Calculated properties

* Cu at the Σ3 (112)[1-10] symmetric tilt grain boundary (coherent twin) in bcc W, substituting for W, 2.71 solute atoms per nm²: r2SCAN minimum Cu-W distance 2.68 Å, net atomic charge of the Cu solute from Bader analysis -0.29 e, change in grain boundary normal expansion with respect to the clean boundary -0.07 Å
* reaction Ir(MeCp)(cod)* → Ir(cyclo[CCH2CH2CHCHCH2CH2CH])(MeCp)* + H* on Ir(211), cod: 1,5-cyclooctadiene: harmonic transition-state theory on optB88-vdW//rev-vdW-DF2 (remark: the same calculation in rev-vdW-DF2 missed its lab check on barriers; an adsorbate's ring lies on the surface, and has nearly left its metal) 200 °C forward rate constant, log10(k/s⁻¹) 9.5, 300 °C forward rate constant, log10(k/s⁻¹) 10.1, 400 °C forward rate constant, log10(k/s⁻¹) 10.6, base-10 logarithm of the per-site reverse rate constant in s⁻¹ at 300 °C and unit coverages -2.9
* (001)Si/SiO₂ structure at 1.5% equibiaxial compressive strain, Si atom (bonded to 3 Si at 2.37 Å; 2.2 Å from the defect's centre; 3.3 Å into the Si from the interface) at a Si vacancy (charge -2; 2.1 Å into the Si from the interface) in a stack: PBEsol ΔSCF on HSE06 geometries (remark: atoms' shifts narrowly missed their lab check; one small model of the interface; the frozen core made Si's shifts 12% too large in test molecules) ΔEB(Si 2p) relative to the same atom in the defect-free system -1.30 eV, ΔEB^initial(Si 2p) vs. the same atom without the defect -1.21 eV, Si 2p chemical shift due to final-state effects, relative to the same atom in the defect-free system -0.09 eV
* the gas-phase ligand exchange Ni(CH2CHCH2)Cp + SiF4 → NiCpF + SiF3CH2CHCH2: transition-state theory with Eckart tunneling on ωB97M-V//ωB97X-D3(BJ) (remark: not checked against measurements; needs a change of spin, so may be far slower; another path, which needs no crossing of spins, may set the rate) base-10 logarithm of the probability of reaction per collision on the triplet surface at 100 °C in the high-pressure limit -17.5, base-10 logarithm of the probability of reaction per collision on the triplet surface at 200 °C in the high-pressure limit -14.7, base-10 logarithm of the probability of reaction per collision on the triplet surface at 300 °C in the high-pressure limit -12.9, base-10 logarithm of the probability of reaction per collision on the triplet surface at 400 °C in the high-pressure limit -11.6
* interstitial O near the SiO₂/Si₀.₇₅Ge₀.₂₅(110) interface, with Si₀.₇₅Ge₀.₂₅ strained to match Si, 0.6 Å into the Si0.75Ge0.25 from interface 1, bonded to 2 Si at charge 0: TASK (remark: one site in one model; shallow levels aren't counted) charge state stable throughout the band gap of Si₀.₇₅Ge₀.₂₅ 0.00 e
* alpha-Al2O3 (R-3c), Ir on Al's site, charge -1, spin 1/2, about C1 symmetry, nucleus: Ir with 6 O at 2.04 to 2.27 Å, part of the defect and with the most spin: r2SCAN on HSE06 geometries (remark: transition-metal guests' couplings missed their lab check; the orbital term is left out, and may be large; the isotropic part lacks core polarization; in a test radical the isotropic part was over 25% off the all-electron value) anisotropic ¹⁹³Ir hyperfine constant b (A∥ = a + 2b) 19.2 MHz
* fluorine-doped cubic-phase SrTiO₃ (Pm-3m) (F on 1.23% of O sites, 6.2×10²⁰ F atoms per cm³), periodic array of neutral dopants, at the undoped r2SCAN lattice: r2SCAN (remark: not checked against measurements; forms that distort the whole host were lower) mean lattice strain Δa/a on cell relaxation 0.058 %, linear lattice strain per unit dopant concentration 0.93 Å3, calculated ΔEg from dopant-induced strain only -0.004 eV
* NbB2 (P6/mmm), Mn migration by the vacancy mechanism, on Nb's site, paired with a vacancy of Nb: RPBE on r2SCAN geometries (remark: not checked against measurements) binding energy of the solute–vacancy pair (positive values mean binding) 0.00 eV
* NH₂/OH/NH-terminated amorphous Si₂N₂O (1.7, 3.4 and 3.4 groups/nm², respectively), band of the bend of OH bonded to Si (mixed with the rock of NH2 bonded to Si; antisymmetric Si-N stretch of NH bonded to two Si; the 3rd highest in wavenumber of 3 such; one mode per cell), 1.2 nm² cell: PBEsol (remark: such values missed their lab check in r2SCAN+rVV10; one small patch, and a learned potential made the glass) harmonic vibrational frequency 829 cm-1
* amorphous gallium-zinc oxide (5:1 Ga:Zn), Ga atom (bonded to 4 O at 1.83 to 1.87 Å) (the highest in coupling of 3 such), defect-free, quenched sample 7: r2SCAN with semicore states (remark: such values missed their lab check; a learned potential made the glass) NQCC C_Q for Ga-71 7.3 MHz
* Pt(CH₃)₂(CO)₂ adsorbed on Si-terminated PtSi(011) (axes b < a < c) precovered with 15.8 Si per nm², 1.58 nm² cell: optB88-vdW//rev-vdW-DF2 (remark: the same calculation in rev-vdW-DF2 missed its lab check on clean surfaces; the surface itself rearranges; it may split as it lands; the search may have missed a lower arrangement of the layer) E_ads − E_ads(clean surface), positive if weaker 0.10 eV
* amorphous In-Ga-Zn oxide (In:Ga:Zn = 2:1:1), O atom (bonded to 2 In, 1 Ga and 1 Zn at 1.97 to 2.23 Å), defect-free, quenched sample 8: LAK on r2SCAN geometries (remark: such values missed their lab check; a learned potential made the glass) ¹⁷O NMR quadrupolar coupling parameter C_Q 1.53 MHz
* COOH adsorbed on a (111) rhodium surface already carrying 1.9 ethylcyclopentadienyl ligands per square nanometer, 1.57 nm² cell: r2SCAN+rVV10//rev-vdW-DF2 (remark: the same calculation in rev-vdW-DF2 missed its lab check on clean surfaces; the slab's lower magnetic state isn't used) formation energy taking H₂O(g), CH₄(g) and H₂(g) as reference states 1.17 eV
* H_O in a-InMgO (In:Mg = 5:1), charge +1, with H bonded to In at 1.87 Å, In at 2.13 Å, In at 2.18 Å, and 2.54 Å from the nearest O: r2SCAN (remark: a learned potential made the glass; this method's wavenumbers just missed their lab check) largest harmonic wavenumber of the hydrogen vibrations 1398 cm-1, net Bader charge of H -0.50 e
* ZrSi2 (Cmcm), Y on Zr's site: optB86b-vdW on r2SCAN geometries (remark: not checked against measurements) Y impurity formation energy, referenced to bulk Y and bulk Zr 0.38 eV
* bare CoSi2(111), ending in a Si-Co-Si trilayer, ordered monolayer of the carboxylic acid C13H26O2 (R-COOH → RCOO* + ½ H2, R = dodecyl): BEEF-vdW on rev-vdW-DF2 geometries (remark: this kind of calculation missed its lab check; at one density or more, includes a rearrangement of the surface) packing density with the lowest energy per molecule among 3.28, 4.1 and 5.47 4.10 molecules/nm²
* cubic Mo3 Si1 (Pm-3n), substitutional gold impurity at the silicon site: optB86b-vdW on r2SCAN geometries (remark: not checked against measurements) Au impurity formation energy, referenced to bulk Au and bulk Si 1.81 eV
* hexagonal La2O3 (P-3m1), F on O's site next to a vacancy of O, charge -1, spin 1, on the O site with 6 La at a mean 2.73 Å and the O site with 4 La at a mean 2.39 Å, about Cs symmetry, nucleus: La with 5 O at 2.31 to 2.84 Å and 1 F at 2.95 Å, 3.81 Å from the atom with the most spin, mean of 2 alike: HSE06 (remark: hardly checked against measurements for such a metal; the orbital term is left out, and may be large; the isotropic part lacks core polarization) ¹³⁹La A-tensor principal component (smallest in magnitude) 2.41 MHz, lanthanum-139 principal hyperfine constant A2 (second largest in magnitude) 20.2 MHz, lanthanum-139 principal hyperfine constant Azz (largest in magnitude) 30.8 MHz
* Si vacancy near the interface of a HfO₂/SiO₂ stack on Si(110), 2.7 Å into the Si from interface 4, the lower (110) face of Si against SiO2, at a site bonded to 4 Si: HSE06 (remark: one site in one model; a nearby site is lower; a lower state of another sort isn't counted; this method missed its lab check) vertical transition level relative to the Si valence band maximum, q = 0 → -1 0.86 eV, reorganization energy in the final charge state, q = 0 → -1 0.19 eV, vertical transition level relative to the Si valence band maximum, q = -1 → 0 0.50 eV, reorganization energy in the final charge state, q = -1 → 0 0.16 eV, 1D configuration coordinate offset ΔQ, charge states 0/-1 2.4 amu^½ Å
* amorphous CaMgSi2O6, one H2O molecule, at one cell's bottleneck, in a ring of 4 Ca, 1 Si and 5 O atoms, centred 1.83 Å from the nearest atom of the undisturbed glass, closest contact H to O 1.47 Å: transition-state theory on r2SCAN+rVV10 (remark: not checked against measurements; a learned potential made the glass; bonds of the glass change; may hold only below about 10^-7 Pa; for the intact gas, which may also react with the glass; uncertain by an order of magnitude or more; a real film may be far more permeable) log10 permeability coefficient (mol m⁻¹ s⁻¹ Pa⁻¹) for that cell at 25 °C, dilute gas -22.1
* tetragonal N5 Ta4 (I4/m), one B atom captured by the Ta monovacancy, B next to 3 N, including the vacancy's formation, B taken from B2H6 with release of H2, removed Ta referred to the pure element: PBEsol on rescaled r2SCAN geometries (remark: not checked against measurements) solution energy without ZPE correction 3.37 eV, solution energy including r2SCAN zero-point energy 3.08 eV
* a single Sn adatom on Re(0001): r2SCAN+rVV10 shortest adatom–Re bond length at the saddle point of the hop with the lowest activation energy 2.75 Å, Δz from the clean surface's topmost atom, at the saddle point of the hop with the lowest activation energy 2.30 Å, q_Bader at the saddle point of the easiest hop 0.28 e, abs(μ_spin) on the adatom (Hirshfeld, easiest-hop saddle) 0.00 Bohr magnetons
* monoclinic HfO₂ (P2₁/c), lithium–tin complex (Liᵢ–Sn_{Hf}), charge 0, spin 1/2, about C1 symmetry, nucleus: O with 3 Hf at 2.11 to 2.24 Å and 1 Sn at 2.20 Å, 2.2 Å from the atom with the most spin: DD-PBE0 on HSE06 geometries (remark: this charge is never the stable one) isotropic ¹⁷O HFCC -67.8 MHz, anisotropic part b of the ¹⁷O hyperfine interaction (A∥ = a_iso + 2b) -7.90 MHz, quadrupolar coupling constant χ of oxygen-17 -1.77 MHz, Voronoi spin population of the atom 0.061 electrons
* gas-phase oxidative-addition pathway from Pt(CH₃)₂(CO)₂ + CH₃OH to PtH(CH₃O)(CH₃)₂(CO)₂: transition-state theory with Eckart tunneling on CCSD(T)//ωB97X-D3(BJ) (remark: the same calculation in ωB97M-V missed its lab check on rates; may be far slower at low pressure; its basis overbinds saddles with such heavy atoms, so the barrier is probably too low) log10 k_HPL at 100 °C (k in cm³/molecule/s) -52.1, log10 k_HPL at 200 °C (k in cm³/molecule/s) -44.3, log10 k_HPL at 300 °C (k in cm³/molecule/s) -39.1, log10 k_HPL at 400 °C (k in cm³/molecule/s) -35.4